Compound & Space group & System & Functional & Remark & Ionization potential [eV] & experiment \\
\hline
Sr2ZrTiO6 & I4/m & (100) surface, 11.2 Å film & DFT (PBE) & - & 6.10 & - \\
(010)-oriented Al1 As1 Ga1 P1 surface & Cm, #8 & 11.8 Å thin film & DFT (PBEsol) & - & 5.33 & - \\
(100)-oriented As1 Ga3 P2 surface & Imm2, #44 & 7.8 Å thin film & DFT (PBEsol) & - & 5.23 & - \\
(10-11)-oriented ilmenite-type MgSiO3 surface & - & 3.9 Å thin film & PBE+D3(BJ) & - & 5.20 & - \\
S8 Si1 Sn3 & - & two-dimensional structure & rev-vdW-DF2 & - & 6.96 & - \\
(0001)-oriented alpha-quartz SiO2 surface & P3_221, #154 & 5.5 Å thin film & DFT (PBE) & - & 8.26 & SiO2 (amorphous): ionisation energy 9.4 eV \\
(11-20)-oriented As1 Ga1 In1 Sb1 surface & R3m, #160 & 6.5 Å thin film & DFT-LDA & - & 4.95 & - \\
Ga1 In3 Se4 & Pm, #6 & two-dimensional structure, 2-layer slab & r2SCAN+D3(BJ) & doubtful & 5.98 & - \\
(100)-oriented Cd2 Te3 Zn1 surface & I-4m2, #119 & 9.1 Å thin film & HSE06@PBE & - & 5.71 & - \\
HfO2 & Pbca & (001) surface, 5.0 Å film & r2SCAN meta-GGA & - & 7.66 & - \\
Ge1 P1 & - & Si_{Ge} (site 3 of 3) in a sheet, 1/18 substitution & DFT (PBEsol) & - & 5.65 & - \\
(110)-oriented Mg1 O1 surface & Fm-3m, #225 & 10.4 Å thin film & DFT (PBE) & - & 4.62 & Mg1 O1 (Fm-3m): ionisation energy 6.7 eV (MIES) \\
(10-10)-oriented Al5 In1 N6 surface & P31m, #157 & 4.8 Å thin film & r2SCAN meta-GGA & - & 5.81 & - \\
Hf1 S3 Se1 Sn1 & - & two-dimensional structure & HSE06 hybrid DFT & doubtful & 6.75 & - \\
rock-salt BaO & Fm-3m & (001) surface, 13.7 Å film & r2SCAN meta-GGA & - & 3.21 & BaO (Fm-3m): ionisation energy 5 eV (photoemission threshold) \\
β-Si3N4 & P63/m & (0001) surface, 5.9 Å film & revPBE & - & 5.81 & - \\
M'-YTaO4 & P2/c & (010) surface, 16.3 Å film & DFT-LDA & - & 7.74 & - \\
Al1 B5 N6 & Cm, #8 & two-dimensional structure, 2-layer slab & rev-vdW-DF2 & doubtful & 5.77 & - \\
baddeleyite (ZrO2) & - & (100) surface, 15.2 Å thin film & PBE0@PBE & - & 8.81 & - \\
Pt1 Se2 & - & two-dimensional structure & DFT (PBEsol) & - & 5.75 & - \\
Zn5SSe3Te & Imm2 & (010) surface, 4.0 Å film & DFT (PBE) & - & 5.20 & - \\
(110)-oriented CsCl-type CsBr surface & Pm-3m, #221 & 15.0 Å thin film & r2SCAN+D3(BJ) & - & 5.46 & CsBr (Pm-3m): ionisation energy 7.29 eV (photoelectric threshold) \\
PbSnO2 & Pmma & sheet, 1 layer & rev-vdW-DF2 & - & 4.84 & - \\
orthorhombic MgSiN2 & Pna21 & (010) surface, 12.9 Å film & HSE06@PBE & - & 6.42 & - \\